{"formula": "Zn6SSe4Te", "sg": "P3m1", "xc": "MACE-MPA-0 (machine-learned potential)", "remark": "without LO-TO splitting", "highest optical phonon frequency at Γ [1/cm]": 289}